Compound; System; Theory; Remark; Alloy formation energy referenced to the corresponding BiSbTe₃ and BiSbSe₃ sheets [meV atom⁻¹]
BiSbTeSe₂; 2D sheet; PBE+D3(BJ); doubtful: it includes the strain energy of another functional's geometry; 17.59
BiSbTe₂Se; 2D sheet; GGA-PBE; -; 14.31